DFT results

Calculations on PaN2 (C2/c) with r²SCAN yield a net magnetic moment of 0.27 μB per atom.

With r²SCAN+rVV10, we obtain for CaY<sub>2</sub>Se<sub>4</sub> (Fd-3m) a net magnetic moment of 0.00 μB per atom.

With r²SCAN, we obtain for MgMn<sub>3</sub>CoNi<sub>3</sub> (R-3m) a net magnetic moment of 1.75 μB per atom.

Calculations on NaNbO3 (R32) with r²SCAN yield a net magnetic moment of 0.00 μB per atom.